DFT results

formula, symmetry, case, method, remark, result, measured
Sc₃Ga intermetallic, P6₃/mmc, "(101̄0) surface plane, 10.7 Å thick", r²SCAN+SOC, -, theoretical energy band gap 0.0 eV, -
MgB4, Pnma, "Cu substituting for B (6-fold site), 1 in 32", HSE03, "doubtful: the k-mesh, or the interpolation on it, may be too coarse", theoretical highest occupied to lowest unoccupied eigenvalue gap 0.000 eV, -
calcium indate, Cmcm, "neutral Ca vacancy (VCa), 28 atoms per supercell, pure elements as reference", MACE-MPA-0 (machine-learned potential), -, E_form 8.4 eV, -
manganese aluminum, Pm3̄m, "Li-for-Mn substitution (LiMn), substituted fraction x = 1/16", DFT-PBEsol, -, a 2.920 angstrom; mean dopant-site bond length (CN = 8) 2.555 angstrom; relative variation of the volume per atom 0.660 %, -
wurtzite-stannite Cu₂GeHgS₄, -, "Br-for-S substitution (BrS) (site 2 of 3), substituted fraction x = 1/16", PBEsol+D3, -, theoretical widest DOS gap near the Fermi level EF 0.247 eV; theoretical highest occupied to lowest unoccupied eigenvalue gap 0.000 eV, "undoped Cu2GeHgS4 (high-temperature orthorhombic, Pmn21): band gap = 1.6 eV"
low cristobalite (silica), -, "(001) surface plane, 10.6 Å thick", N12-SX, -, VBM depth below vacuum 9.2 eV, SiO2 (amorphous): ionisation energy = 9.4 eV
Y3RhNi, P21/m, "(010) surface, 7.9 Å film", DFT-PBEsol, -, γ_surf 1.3 J/m², -
CdPb₃SSeTe₂, Fmmm, -, DFT-PBEsol, -, volume per atom 30 Å³/atom, -
ordered Cd₀.₈Zn₀.₂Te(010), Cm, 6.8 Å thick, DFT-r2SCAN, -, VBM depth below vacuum 5.5 eV, -
Cd₃Hg₂S₄Se, I4̄m2, -, r²SCAN+D3(BJ), -, electron effective mass 0.07 m_e, -
AlAs₂In₂N(100), I4̄m2, 4.0 Å thick, optPBE-vdW, -, electron affinity 4.4 eV, -
ordered Ba₀.₅Sr₀.₅Hg₂, F4̄3m, -, r²SCAN+rVV10, doubtful: it includes the strain energy of another functional's geometry, formation enthalpy -0.4 eV/atom, -
VCd₃Ga₃ intermetallic, R3̄m, -, PET-MAD-S 1.6 (machine-learned potential), -, volume per atom 19 Å³/atom, -
BiC₂GeSc₄, P6̄m2, "neutral C vacancy (VC), 32 atoms per supercell, pure elements as reference", PET-OMAD-S (machine-learned potential), -, E_form 1.7 eV, -
TiPtAl intermetallic, P6₃/mmc, "neutral Ti vacancy (VTi), 36 atoms per supercell, pure elements as reference", OFR2, doubtful: it includes the strain energy of another functional's geometry, E_form 1.9 eV, -
Cd₂PbSTe₂(112̄0), P3m1, 9.3 Å thick, DFT-r2SCAN, -, γ_surf 0.2 J/m², -